DFT results

According to HSE06 hybrid DFT, Nb on Zr's site in monoclinic ZrO2 (space group P21/c) (in its lowest form at each charge) (remark: the supercell may bias an open shell's anisotropy; not checked against measurements) has an ε(+1/0) − E_VBM at ΔV/V = -1.5% (hydrostatic) of 3.882 eV, an ε(+1/0) − E_VBM at ΔV/V = +1.5% (hydrostatic) of 3.811 eV, an ε(+1/0) − E_VBM at -2% biaxial (001) strain of 4.015 eV, an ε(+1/0) − E_VBM at +2% biaxial (001) strain of 3.731 eV, a defect level E(+1/0) − Ev, uniaxially stressed along [100] to -1% strain of 3.882 eV and a defect level E(+1/0) − Ev, uniaxially stressed along [100] to +1% strain of 3.789 eV.
At the HSE06 hybrid DFT level, F_O-Hᵢ in alpha-Al₂O₃ (space group R-3c, no. 167) (in its lowest form at each charge) (remark: not checked against measurements) shows an ε(0/-2) − E_VBM at ΔV/V = -1.5% (hydrostatic) of 7.859 eV, an ε(0/-2) − E_VBM at ΔV/V = +1.5% (hydrostatic) of 7.638 eV, a thermodynamic transition level (0/-2) relative to the valence band maximum, uniaxial stress along [100] giving -1% strain, energetically preferred orientation of 7.751 eV and a thermodynamic transition level (0/-2) relative to the valence band maximum, uniaxial stress along [100] giving +1% strain, energetically preferred orientation of 7.633 eV.
According to HSE06 hybrid DFT, O on C's site next to P on Si's site in 4H-SiC (space group P63mc) (in its lowest form at each charge) (remark: the pair may not be bound; not checked against measurements) has an ε(+3/+2) − E_VBM at ΔV/V = -1.5% (hydrostatic) of 0.236 eV, an ε(+3/+2) − E_VBM at ΔV/V = +1.5% (hydrostatic) of 0.191 eV, an ε(+3/+2) − E_VBM at -2% biaxial (001) strain of 0.231 eV, an ε(+3/+2) − E_VBM at +2% biaxial (001) strain of 0.053 eV, a thermodynamic transition level (+3/+2) relative to the valence band maximum, uniaxial stress along [100] giving -1% strain, energetically preferred orientation of 0.131 eV and a thermodynamic transition level (+3/+2) relative to the valence band maximum, uniaxial stress along [100] giving +1% strain, energetically preferred orientation of 0.146 eV.
At the HSE06 hybrid DFT level, F_O-Hᵢ in β-Ga₂O₃ (space group C2/m, no. 12) (in its lowest form at each charge) (remark: the pair may not be bound; not checked against measurements) shows an ε(+2/0) − E_VBM at ΔV/V = -1.5% (hydrostatic) of 3.869 eV, an ε(+2/0) − E_VBM at ΔV/V = +1.5% (hydrostatic) of 3.826 eV, an ε(+2/0) − E_VBM at -2% biaxial (001) strain of 3.812 eV, an ε(+2/0) − E_VBM at +2% biaxial (001) strain of 3.784 eV, a defect level E(+2/0) − Ev, uniaxially stressed along [100] to -1% strain of 3.861 eV and a defect level E(+2/0) − Ev, uniaxially stressed along [100] to +1% strain of 3.831 eV.